Calculated properties

wurtzite aluminium nitride (P63mc, No. 186), Ga_Al-O_N, charge state -1, C1 symmetry, close to Cs / HSE06 at r2SCAN's lattice / mean O–Al distance (defect O to 3 Al neighbours) 1.804 Å